First-principles data

| Compound | Space group | Theory | Result |
|---|---|---|---|
| Co<sub>2</sub>Rh | No. 12 | r2SCAN | electron occupation of the 3d subshell per cobalt atom 7.7; barycentre of the filled part of the Co 3d band referenced to the Fermi energy -3.15 eV; electron occupation of the 4d subshell per rhodium atom 8.3; barycentre of the filled part of the Rh 4d band referenced to the Fermi energy -2.95 eV |
| Ba3GaPu2O9 | P3 | r²SCAN+U | electron occupation of the 6d subshell per plutonium atom 1.6; occupied Pu 6d band centre relative to the VBM -3.56 eV; electron occupation of the 5f subshell per plutonium atom 4.8; occupied Pu 5f band centre relative to the VBM -1.70 eV; electron occupation of the 2p subshell per oxygen atom 4.9; occupied O 2p band centre relative to the VBM -2.61 eV |
| Mg<sub>3</sub>Ag<sub>12</sub>In | No. 123 | r2SCAN | electron occupation of the 4d subshell per silver atom 9.9; barycentre of the filled part of the Ag 4d band referenced to the Fermi energy -5.11 eV; electron occupation of the 5s subshell per indium atom 1.5; barycentre of the filled part of the In 5s band referenced to the Fermi energy -5.90 eV; electron occupation of the 5p subshell per indium atom 2.7; barycentre of the filled part of the In 5p band referenced to the Fermi energy -3.26 eV |
| Li<sub>2</sub>Co(CO<sub>3</sub>)(SO<sub>4</sub>) | No. 11 | r²SCAN+U | electron occupation of the 2p subshell per oxygen atom 4.9; occupied O 2p band centre relative to the VBM -3.70 eV |
| V<sub>2</sub>MoCr<sub>8</sub> | No. 12 | r2SCAN | electron occupation of the 3d subshell per vanadium atom 3.9; barycentre of the filled part of the V 3d band referenced to the Fermi energy -1.39 eV; electron occupation of the 4d subshell per molybdenum atom 5.3; barycentre of the filled part of the Mo 4d band referenced to the Fermi energy -2.57 eV; electron occupation of the 3d subshell per chromium atom 5.1; barycentre of the filled part of the Cr 3d band referenced to the Fermi energy -1.98 eV |
| MnNi<sub>12</sub>Sn<sub>3</sub> | No. 123 | r2SCAN | electron occupation of the 5p subshell per tin atom 3.0; barycentre of the filled part of the Sn 5p band referenced to the Fermi energy -4.58 eV |
| Au1 Cu4 Er1 | F-43m | r2SCAN | electron occupation of the 5d subshell per erbium atom 2.6; barycentre of the filled part of the Er 5d band referenced to the Fermi energy -2.98 eV; electron occupation of the 3d subshell per copper atom 9.7; barycentre of the filled part of the Cu 3d band referenced to the Fermi energy -3.09 eV; electron occupation of the 5d subshell per gold atom 9.6; barycentre of the filled part of the Au 5d band referenced to the Fermi energy -4.90 eV |
| Pa<sub>2</sub>O<sub>4</sub>S | No. 166 | r2SCAN | electron occupation of the 6d subshell per protactinium atom 1.7; occupied Pa 6d band centre relative to the VBM -4.70 eV; electron occupation of the 5f subshell per protactinium atom 1.4; occupied Pa 5f band centre relative to the VBM -3.17 eV; electron occupation of the 2p subshell per oxygen atom 4.5; occupied O 2p band centre relative to the VBM -3.81 eV |
| Y<sub>2</sub>Pt<sub>4</sub>Ge<sub>3</sub>Sb | No. 115 | r2SCAN | electron occupation of the 4d subshell per yttrium atom 2.0; barycentre of the filled part of the Y 4d band referenced to the Fermi energy -2.75 eV; electron occupation of the 5d subshell per platinum atom 9.0; barycentre of the filled part of the Pt 5d band referenced to the Fermi energy -4.01 eV; electron occupation of the 4s subshell per germanium atom 1.4; barycentre of the filled part of the Ge 4s band referenced to the Fermi energy -9.36 eV |
| Mg<sub>2</sub>Pd<sub>9</sub>Zn | No. 123 | r2SCAN | electron occupation of the 4d subshell per palladium atom 9.4; barycentre of the filled part of the Pd 4d band referenced to the Fermi energy -2.59 eV; electron occupation of the 3d subshell per zinc atom 10; barycentre of the filled part of the Zn 3d band referenced to the Fermi energy -7.00 eV |
| C8H20N2NiO6 | P21/c | r²SCAN+rVV10 | electron occupation of the 2p subshell per carbon atom 2.6; occupied C 2p band centre relative to the VBM -6.23 eV; electron occupation of the 2p subshell per oxygen atom 4.7; occupied O 2p band centre relative to the VBM -4.59 eV |
| Ag2BeSnSe4 | I-4 | r²SCAN+rVV10 | electron occupation of the 4d subshell per silver atom 9.8; occupied Ag 4d band centre relative to the VBM -3.23 eV; electron occupation of the 5s subshell per tin atom 1.3; occupied Sn 5s band centre relative to the VBM -8.15 eV; electron occupation of the 5p subshell per tin atom 2.0; electron occupation of the 4p subshell per selenium atom 4.6 |
| BaSr<sub>3</sub> | No. 47 | r2SCAN | electron occupation of the 5p subshell per barium atom 6.0; barycentre of the filled part of the Ba 5p band referenced to the Fermi energy -14.74 eV |
| AuGeP | No. 5 | r2SCAN | electron occupation of the 5d subshell per gold atom 9.5; occupied Au 5d band centre relative to the VBM -4.99 eV; electron occupation of the 4s subshell per germanium atom 1.5; occupied Ge 4s band centre relative to the VBM -8.62 eV; electron occupation of the 4p subshell per germanium atom 2.8; occupied Ge 4p band centre relative to the VBM -3.40 eV |
| BiCuMo2O8 | P1 | r2SCAN | electron occupation of the 6s subshell per bismuth atom 1.8; occupied Bi 6s band centre relative to the VBM -9.55 eV; electron occupation of the 6p subshell per bismuth atom 1.1; occupied Bi 6p band centre relative to the VBM -5.85 eV; electron occupation of the 3d subshell per copper atom 9.6; occupied Cu 3d band centre relative to the VBM -0.91 eV |
| NdMoO4Cl | Pbam | r2SCAN | electron occupation of the 5d subshell per neodymium atom 1.1; occupied Nd 5d band centre relative to the VBM -3.28 eV; electron occupation of the 4d subshell per molybdenum atom 3.4; occupied Mo 4d band centre relative to the VBM -4.72 eV; electron occupation of the 2p subshell per oxygen atom 4.7; occupied O 2p band centre relative to the VBM -3.03 eV |
| FePt<sub>12</sub>Al<sub>3</sub> | No. 123 | r2SCAN | electron occupation of the 3d subshell per iron atom 6.4; barycentre of the filled part of the Fe 3d band referenced to the Fermi energy -4.13 eV; electron occupation of the 5d subshell per platinum atom 8.9; barycentre of the filled part of the Pt 5d band referenced to the Fermi energy -3.64 eV; electron occupation of the 3p subshell per aluminum atom 2.1; barycentre of the filled part of the Al 3p band referenced to the Fermi energy -5.07 eV |
| CoGeAs | No. 14 | r2SCAN | electron occupation of the 4s subshell per arsenic atom 1.6; barycentre of the filled part of the As 4s band referenced to the Fermi energy -11.05 eV; electron occupation of the 4p subshell per arsenic atom 3.4; barycentre of the filled part of the As 4p band referenced to the Fermi energy -3.65 eV |
| SrZnOSe | No. 186 | r2SCAN | electron occupation of the 3d subshell per zinc atom 10; occupied Zn 3d band centre relative to the VBM -5.77 eV; electron occupation of the 2p subshell per oxygen atom 5.4; occupied O 2p band centre relative to the VBM -1.62 eV; electron occupation of the 4p subshell per selenium atom 5.3; occupied Se 4p band centre relative to the VBM -1.97 eV |
| La2ScAl2 | P4/mbm | r2SCAN | electron occupation of the 5d subshell per lanthanum atom 2.3; barycentre of the filled part of the La 5d band referenced to the Fermi energy -1.15 eV; electron occupation of the 4f subshell per lanthanum atom 0.1; barycentre of the filled part of the La 4f band referenced to the Fermi energy -0.67 eV; electron occupation of the 3d subshell per scandium atom 1.5; barycentre of the filled part of the Sc 3d band referenced to the Fermi energy -0.72 eV |
| SrPt<sub>2</sub>SnGe | No. 129 | r2SCAN | electron occupation of the 4s subshell per germanium atom 1.6; barycentre of the filled part of the Ge 4s band referenced to the Fermi energy -9.18 eV; electron occupation of the 4p subshell per germanium atom 3.0; barycentre of the filled part of the Ge 4p band referenced to the Fermi energy -3.84 eV |
| Rh2PdSb | I4/mmm | r2SCAN | electron occupation of the 4d subshell per rhodium atom 8.5; barycentre of the filled part of the Rh 4d band referenced to the Fermi energy -2.43 eV; electron occupation of the 4d subshell per palladium atom 9.3; barycentre of the filled part of the Pd 4d band referenced to the Fermi energy -2.87 eV; electron occupation of the 5s subshell per antimony atom 1.5; barycentre of the filled part of the Sb 5s band referenced to the Fermi energy -10.69 eV |
| La<sub>3</sub>PtN | No. 62 | r2SCAN | electron occupation of the 5d subshell per lanthanum atom 1.9; barycentre of the filled part of the La 5d band referenced to the Fermi energy -2.10 eV; electron occupation of the 4f subshell per lanthanum atom 0.2; barycentre of the filled part of the La 4f band referenced to the Fermi energy -2.26 eV; electron occupation of the 5d subshell per platinum atom 8.8; barycentre of the filled part of the Pt 5d band referenced to the Fermi energy -3.44 eV |
| BaSrAs<sub>2</sub> | No. 189 | r²SCAN+rVV10 | electron occupation of the 5p subshell per barium atom 6.0; occupied Ba 5p band centre relative to the VBM -13.21 eV; electron occupation of the 4s subshell per arsenic atom 1.8; occupied As 4s band centre relative to the VBM -9.78 eV; electron occupation of the 4p subshell per arsenic atom 4.5; occupied As 4p band centre relative to the VBM -1.73 eV |